r2SCAN meta-GGA gives Rh3GaB [P63/mmc] a boron 2p occupation number per atom of 2.2 and a mean energy of the filled boron 2p states measured from the Fermi level of -5.54 eV.
r2SCAN meta-GGA predicts that Nb8Zn [I4/mmm] has a niobium 4d occupation number per atom of 4.3, a mean energy of the filled niobium 4d states measured from the Fermi level of -1.78 eV, a zinc 3d occupation number per atom of 9.9 and a mean energy of the filled zinc 3d states measured from the Fermi level of -7.19 eV.
r2SCAN+rVV10 gives Rb4HCl3 [Cmmm] a rubidium 4p occupation number per atom of 6.0, a mean energy of the filled rubidium 4p states measured from the valence band edge of -10.26 eV, a hydrogen 1s occupation number per atom of 1.6, a mean energy of the filled hydrogen 1s states measured from the valence band edge of -0.12 eV, a chlorine 3p occupation number per atom of 5.8 and a mean energy of the filled chlorine 3p states measured from the valence band edge of -2.46 eV.
r2SCAN meta-GGA gives BaCu2P2S6 [P-1] a barium 5p occupation number per atom of 6.0, a mean energy of the filled barium 5p states measured from the valence band edge of -13.27 eV, a copper 3d occupation number per atom of 9.8, a mean energy of the filled copper 3d states measured from the valence band edge of -1.50 eV, a phosphorus 3p occupation number per atom of 2.9 and a sulfur 3p occupation number per atom of 4.8.
r2SCAN meta-GGA gives MnRh2Al3 [P4/mmm] a manganese 3d occupation number per atom of 5.9, a mean energy of the filled manganese 3d states measured from the Fermi level of -2.32 eV, a rhodium 4d occupation number per atom of 8.5, a mean energy of the filled rhodium 4d states measured from the Fermi level of -3.32 eV, an aluminum 3p occupation number per atom of 2.2 and a mean energy of the filled aluminum 3p states measured from the Fermi level of -4.30 eV.
r2SCAN meta-GGA gives MgNi7B3 [I41/amd] a nickel 3d occupation number per atom of 8.8, a mean energy of the filled nickel 3d states measured from the Fermi level of -2.25 eV, a boron 2p occupation number per atom of 2.8 and a mean energy of the filled boron 2p states measured from the Fermi level of -4.85 eV.
r2SCAN meta-GGA predicts that Ce3ZnAlS7 [P63] has a cerium 5d occupation number per atom of 1.7, a cerium 4f occupation number per atom of 1.2, a mean energy of the filled cerium 4f states measured from the valence band edge of -0.26 eV, a zinc 3d occupation number per atom of 9.9, a mean energy of the filled zinc 3d states measured from the valence band edge of -7.90 eV and an aluminum 3p occupation number per atom of 1.6.
r2SCAN meta-GGA gives CeOs2Si2 [I4/mmm] a cerium 5d occupation number per atom of 2.3, a mean energy of the filled cerium 5d states measured from the Fermi level of -2.84 eV, a cerium 4f occupation number per atom of 1.1, a mean energy of the filled cerium 4f states measured from the Fermi level of -0.53 eV, an osmium 5d occupation number per atom of 7.2 and a mean energy of the filled osmium 5d states measured from the Fermi level of -2.67 eV.
r2SCAN meta-GGA predicts that La2MnNiGe4 [Amm2] has a nickel 3d occupation number per atom of 8.9, a mean energy of the filled nickel 3d states measured from the Fermi level of -2.14 eV, a germanium 4s occupation number per atom of 1.4, a mean energy of the filled germanium 4s states measured from the Fermi level of -8.87 eV, a germanium 4p occupation number per atom of 2.9 and a mean energy of the filled germanium 4p states measured from the Fermi level of -3.04 eV.
r2SCAN meta-GGA predicts that Bi6Ti3TeO18 [P1] has a bismuth 6s occupation number per atom of 1.8, a mean energy of the filled bismuth 6s states measured from the valence band edge of -7.95 eV, a bismuth 6p occupation number per atom of 1.3, a mean energy of the filled bismuth 6p states measured from the valence band edge of -3.49 eV, a titanium 3d occupation number per atom of 2.0 and a mean energy of the filled titanium 3d states measured from the valence band edge of -3.02 eV.
r2SCAN meta-GGA gives Mn5AuS8 [F-43m] a manganese 3d occupation number per atom of 5.3, a mean energy of the filled manganese 3d states measured from the Fermi level of -3.45 eV, a gold 5d occupation number per atom of 9.4, a mean energy of the filled gold 5d states measured from the Fermi level of -4.20 eV, a sulfur 3p occupation number per atom of 4.8 and a mean energy of the filled sulfur 3p states measured from the Fermi level of -3.75 eV.
r2SCAN+rVV10 predicts that GaPaCl5 [C2/c] has a chlorine 3p occupation number per atom of 5.3 and a mean energy of the filled chlorine 3p states measured from the valence band edge of -4.05 eV.
r2SCAN meta-GGA gives LaYAl2 [Fm-3m] a lanthanum 5d occupation number per atom of 2.5, a mean energy of the filled lanthanum 5d states measured from the Fermi level of -2.19 eV, a lanthanum 4f occupation number per atom of 0.2, a mean energy of the filled lanthanum 4f states measured from the Fermi level of -1.10 eV, an yttrium 4d occupation number per atom of 2.0 and a mean energy of the filled yttrium 4d states measured from the Fermi level of -1.92 eV.
r2SCAN meta-GGA gives Y(OH)Se [P21/m] an yttrium 4d occupation number per atom of 1.5, a mean energy of the filled yttrium 4d states measured from the valence band edge of -3.47 eV, an oxygen 2p occupation number per atom of 5.0, a mean energy of the filled oxygen 2p states measured from the valence band edge of -5.01 eV, a hydrogen 1s occupation number per atom of 0.3 and a mean energy of the filled hydrogen 1s states measured from the valence band edge of -7.47 eV.
r2SCAN meta-GGA predicts that Cu2PdSi [I-4m2] has a copper 3d occupation number per atom of 9.7, a mean energy of the filled copper 3d states measured from the Fermi level of -3.29 eV, a palladium 4d occupation number per atom of 9.4, a mean energy of the filled palladium 4d states measured from the Fermi level of -3.97 eV, a silicon 3p occupation number per atom of 3.2 and a mean energy of the filled silicon 3p states measured from the Fermi level of -4.44 eV.
r2SCAN+rVV10 gives Na2HgSnTe4 [C2] a mercury 5d occupation number per atom of 10, a mean energy of the filled mercury 5d states measured from the valence band edge of -6.53 eV, a tin 5s occupation number per atom of 1.3, a mean energy of the filled tin 5s states measured from the valence band edge of -7.86 eV, a tin 5p occupation number per atom of 2.2 and a tellurium 5s occupation number per atom of 1.8.
r2SCAN meta-GGA gives AgAu2Zn6 [C2/m] a silver 4d occupation number per atom of 9.9, a mean energy of the filled silver 4d states measured from the Fermi level of -5.52 eV, a gold 5d occupation number per atom of 9.8, a mean energy of the filled gold 5d states measured from the Fermi level of -5.36 eV, a zinc 3d occupation number per atom of 10 and a mean energy of the filled zinc 3d states measured from the Fermi level of -7.99 eV.
r2SCAN meta-GGA gives La2Ir4GaSb3 [P-4m2] a gallium 4s occupation number per atom of 1.2, a mean energy of the filled gallium 4s states measured from the Fermi level of -6.83 eV, a gallium 4p occupation number per atom of 2.1, a mean energy of the filled gallium 4p states measured from the Fermi level of -3.36 eV, an antimony 5s occupation number per atom of 1.4 and a mean energy of the filled antimony 5s states measured from the Fermi level of -10.68 eV.
r2SCAN+U gives Sr4CrMoO8 [C2/m] a chromium 3d occupation number per atom of 4.1, a mean energy of the filled chromium 3d states measured from the valence band edge of -2.75 eV, a molybdenum 4d occupation number per atom of 3.6, a mean energy of the filled molybdenum 4d states measured from the valence band edge of -5.03 eV, an oxygen 2p occupation number per atom of 5.1 and a mean energy of the filled oxygen 2p states measured from the valence band edge of -3.32 eV.
r2SCAN+rVV10 gives KIBrF [R3m] a potassium 3p occupation number per atom of 6.0, a mean energy of the filled potassium 3p states measured from the valence band edge of -12.38 eV, an iodine 5p occupation number per atom of 4.6, a mean energy of the filled iodine 5p states measured from the valence band edge of -1.59 eV, a bromine 4p occupation number per atom of 5.4 and a mean energy of the filled bromine 4p states measured from the valence band edge of -2.06 eV.
r2SCAN meta-GGA predicts that TbPtSi [Pnma] has a terbium 5d occupation number per atom of 2.2, a mean energy of the filled terbium 5d states measured from the Fermi level of -2.98 eV, a platinum 5d occupation number per atom of 8.9, a mean energy of the filled platinum 5d states measured from the Fermi level of -3.96 eV, a silicon 3p occupation number per atom of 3.0 and a mean energy of the filled silicon 3p states measured from the Fermi level of -3.31 eV.
r2SCAN meta-GGA predicts that TaTeO5 [P1] has an oxygen 2p occupation number per atom of 4.9 and a mean energy of the filled oxygen 2p states measured from the valence band edge of -3.05 eV.
r2SCAN meta-GGA predicts that Pt12CuSn3 [P4/mmm] has a tin 5p occupation number per atom of 2.5 and a mean energy of the filled tin 5p states measured from the Fermi level of -5.26 eV.
r2SCAN meta-GGA predicts that ScNi6As4 [P-6m2] has a scandium 3d occupation number per atom of 2.0, a mean energy of the filled scandium 3d states measured from the Fermi level of -2.88 eV, a nickel 3d occupation number per atom of 8.9, a mean energy of the filled nickel 3d states measured from the Fermi level of -2.37 eV, an arsenic 4s occupation number per atom of 1.6 and a mean energy of the filled arsenic 4s states measured from the Fermi level of -12.64 eV.
r2SCAN meta-GGA predicts that Ba3Lu2Zn5O11 [F-43m] has a zinc 3d occupation number per atom of 9.9, a mean energy of the filled zinc 3d states measured from the valence band edge of -4.76 eV, an oxygen 2p occupation number per atom of 5.3 and a mean energy of the filled oxygen 2p states measured from the valence band edge of -2.27 eV.
r2SCAN meta-GGA gives MnPd9Zn2 [P4/mmm] a manganese 3d occupation number per atom of 5.4, a mean energy of the filled manganese 3d states measured from the Fermi level of -2.94 eV, a palladium 4d occupation number per atom of 9.4, a mean energy of the filled palladium 4d states measured from the Fermi level of -2.65 eV, a zinc 3d occupation number per atom of 10 and a mean energy of the filled zinc 3d states measured from the Fermi level of -6.98 eV.
r2SCAN meta-GGA predicts that ordered Ba0.5Sr0.5O [P4/mmm] has a barium 5p occupation number per atom of 5.9, a mean energy of the filled barium 5p states measured from the valence band edge of -10.75 eV, an oxygen 2p occupation number per atom of 5.4 and a mean energy of the filled oxygen 2p states measured from the valence band edge of -1.27 eV.
r2SCAN meta-GGA gives La2YIr9 [R-3m] an iridium 5d occupation number per atom of 7.9 and a mean energy of the filled iridium 5d states measured from the Fermi level of -3.03 eV.
r2SCAN meta-GGA gives PdPt5Bi [P4/mmm] a palladium 4d occupation number per atom of 9.2, a mean energy of the filled palladium 4d states measured from the Fermi level of -2.71 eV, a platinum 5d occupation number per atom of 9.0, a mean energy of the filled platinum 5d states measured from the Fermi level of -3.03 eV, a bismuth 6s occupation number per atom of 1.8 and a mean energy of the filled bismuth 6s states measured from the Fermi level of -11.39 eV.
r2SCAN+rVV10 predicts that C13H18O3 [P21] has a carbon 2p occupation number per atom of 2.8, a mean energy of the filled carbon 2p states measured from the valence band edge of -4.37 eV, a hydrogen 1s occupation number per atom of 0.7, a mean energy of the filled hydrogen 1s states measured from the valence band edge of -4.97 eV, an oxygen 2p occupation number per atom of 4.5 and a mean energy of the filled oxygen 2p states measured from the valence band edge of -3.39 eV.
r2SCAN+U gives NaAc2WO6 [R-3] an oxygen 2p occupation number per atom of 4.8 and a mean energy of the filled oxygen 2p states measured from the valence band edge of -4.07 eV.
r2SCAN meta-GGA gives Li2TlLaO4 [I-42m] a thallium 6s occupation number per atom of 0.8, a mean energy of the filled thallium 6s states measured from the valence band edge of -4.79 eV, a thallium 6p occupation number per atom of 0.8, a mean energy of the filled thallium 6p states measured from the valence band edge of -2.09 eV, a lanthanum 5d occupation number per atom of 1.3 and a mean energy of the filled lanthanum 5d states measured from the valence band edge of -1.84 eV.